Compound; Space group; Case; Functional; Remark; Surface energy [J/m2]
(1 0 0) ScHf2Si2 surface; No. 127; 3.5 Å thick; PBEsol; -; 2.4
(0 0 1) Mg3PdIn surface; No. 12; 8.7 Å thick; SCAN+rVV10; doubtful: it includes the strain energy of another functional's geometry; 0.9